First-principles data

| Crystal | Space group | System | Method | Result |
|---|---|---|---|---|
| cubic YAg5 | F-43m | Pt_{Ag} (6-fold site), 1 in 20 | HSE | substitution energy -1.12 eV |
| tetragonal Ti3Nb2Ru5(101) surface | P4/mmm | 12.0 Å film | HSE | density of states within about 0.2 eV of the Fermi level 0.227 states/eV per atom |